First-principles data

periclase (magnesia), (001) facet, 4.2 Å thin film
functional: GGA-PBE
computed min. direct gap: 3.302 eV
expt.: bulk MgO (NaCl type, Fm-3m): band gap = 8.0 eV

monoclinic ordered HfSnS1.5Se2.5 [Cm], 2D form, 1L
functional: r²SCAN+D3(BJ)
cleaving energy: 0.3 J/m2

cubic molybdenum dioxide (MoO2) [Fd-3m], (001) facet, 6.1 Å thin film
functional: LDA+U
D(E) averaged from about 0.2 eV below to about 0.2 eV above EF: 0.353 states/eV per atom

monoclinic S4SnV [P2/m]
functional: LDA
remark: doubtful: it includes the strain energy of another functional's geometry
enthalpy of formation: -0.8 eV atom⁻¹

tetragonal Ba2O6SnTa [P4/mmm], substitutional H on the O site (next to 2 Ta), x_H = 8.33%
functional: GGA-PBE
D(E) averaged from about 0.4 eV below to about 0.4 eV above EF: 0.140 states/eV per atom

Sn2GeSSe5, Bi substituting for Sn (next to 2 S and 4 Se) in a sheet, 1 in 6
functional: r²SCAN
a: 3.758 Å
b: 19.52 Å
thickness between the outermost atoms: 3.310 Å
average distance from the dopant site to its 6 nearest neighbors: 2.798 Å
change in the in-plane area per atom: 1.134 %

monoclinic AlAs5In5P [Pm]
functional: SCAN
remark: doubtful: it includes the strain energy of another functional's geometry
energy of mixing ΔE_mix (reference states: In6PAs5 and Al6PAs5, both in space group Pm): 11.68 meV per atom

monoclinic ordered Zr0.6Ti0.4N [C2/m]
functional: SevenNet-0 (machine-learned potential)
volume: 11 Å³/atom

ThSc3As4 [Pm-3m]
functional: r²SCAN
D(E) averaged from about 0.4 eV below to about 0.4 eV above EF: 0.261 states/eV per atom
highest Gamma-point phonon wavenumber of the calculated cell: 247.2 cm⁻¹
energy of mixing ΔE_mix (reference states: ThAs and ScAs, both in space group Fm-3m): 84.75 meV per atom

trigonal Ag5Au [P-3m1]
functional: GGA-PBEsol
a: 2.874 Å
unit cell dimension c: 14.01 Å

ordered GaTe0.5Se0.5, 2D form
functional: PBE+D3(BJ)
remark: doubtful
ionization energy: 5.4 eV

GeSi5 [P3m1], (11-20) surface, 3.9 Å film, hydrogen-capped
functional: GGA-PBEsol
conduction band minimum below the vacuum level: 3.0 eV

monoclinic O6Sc2SiZn [P21/c], neutral Si on the Zn site, cell size N_atoms = 40
functional: optB88-vdW
computed largest eigenvalue gap in the neighborhood of the Fermi level: 4.359 eV
computed HOMO-LUMO energy gap ΔEHL: 0.000 eV

ZrO2 [P42/nmc], (100) surface, 5.4 Å film
functional: r²SCAN
surface energy per unit area: 1.9 J/m2
expt.: ZrO2 (tetragonal, P42/nmc): mean surface energy = 0.9 J/m² (powder, nanostructure, surface enthalpy, nanocrystalline, area from XRD crystallite size, oxide melt solution calorimetry)

HfMo2 [Fd-3m], neutral Mo-on-Hf antisite, 24-atom cell, Hf-rich
functional: SevenNet-l3i5 (machine-learned potential)
E_form: 1.4 eV

tetragonal N3Ti2Zr [I4/mmm], (110) facet, 4.4 Å thin film
functional: LDA
WF: 2.9 eV

orthorhombic Na2Pt [Cmcm], substitutional Co on the Pt site, biaxial ε∥ = +1.5% on (10-10), doping level 1/8
functional: GGA-PBE
remark: doubtful
b: 8.580 Å

MgZn2-type Ru2Sc, substitutional Hf on the Sc site, x_Hf = 25%
functional: r²SCAN
D(E) averaged from about 0.4 eV below to about 0.4 eV above EF: 0.964 states/eV per atom

MgZn2O3 [Imm2], (010) surface, 14.5 Å film
functional: MACE-MPA-0 (machine-learned potential)
surface energy per unit area: 0.9 J/m2

tetragonal BeO2Zn [I-42d], (110) facet, 6.1 Å thin film
functional: GGA-PBEsol
conduction band minimum below the vacuum level: 3.7 eV

tetragonal Al2CuRh [P4/mmm], (110) facet, 4.2 Å thin film
functional: PET-OMat-S (machine-learned potential)
surface energy per unit area: 1.4 J/m2

In4PN3 [P-43m], neutral In vacancy, 32-atom cell
functional: GGA-PBE
average nearest-neighbor outward relaxation at the defect site: 0.145 Å
max. displacement of host atoms: 0.663 Å

trigonal ordered HfS1.5Se0.5 [P3m1], substitutional P on the S site (site 3 of 3), substituted fraction x = 1/12
functional: PBE+D3(BJ)
remark: doubtful
total magnetization of the cell: 0.202 μ_B
largest atomic spin magnetic moment: 0.034 μ_B

anti-ThCr2Si2-type BiLa2O2
functional: GGA-PBE
enthalpy of formation: -2.7 eV atom⁻¹

nevskite (bismuth monoselenide), substitutional Mo on the Bi site (site 1 of 3), substituted fraction x = 1/18
functional: rev-vdW-DF2
remark: doubtful: the moment doesn't fit the electron count, so bands are partly filled on this k-mesh
total magnetization of the cell: 3.222 μ_B
largest atomic spin magnetic moment: 2.427 μ_B

2H-molybdenum(IV) sulfide, substitutional As on the S site, substituted fraction x = 1/16
functional: PBE+D3(BJ)
a: 3.164 Å
unit cell dimension c: 11.91 Å
average distance from the dopant site to its 3 nearest neighbors: 2.526 Å
volume change per atom: -0.435 %

L12 TiPd3 [Pm-3m], Hf substituting for Ti, 1 in 8
functional: GGA-PBEsol
D(E) averaged from about 0.4 eV below to about 0.4 eV above EF: 0.340 states/eV per atom

hexagonal niobium(IV) carbide (NbC) [P63/mmc], (10-10) facet, 8.0 Å thin film
functional: GGA-PBEsol
surface energy per unit area: 2.9 J/m2
expt.: NbC (Fm-3m): mean surface energy = 2.35 J/m²

orthorhombic KP3Si3 [Pnma]
functional: GGA-PBE
enthalpy of formation: -0.3 eV atom⁻¹

spinel tricobalt tetraoxide, neutral N at an interstitial site, cell size N_atoms = 28
functional: GGA-PBE
computed HOMO-LUMO energy gap ΔEHL: 0.000 eV

orthorhombic CN4Nb3Ti2 [Immm], (010) facet, 8.6 Å thin film
functional: SevenNet-0 (machine-learned potential)
surface energy per unit area: 1.1 J/m2

tetragonal CaLi2 [I41/amd], substitutional Ba on the Ca site, substituted fraction x = 1/8
functional: PBEsol+D3(BJ)
remark: doubtful: it includes the strain energy of another functional's geometry
substitution energy E_sub: 0.2 eV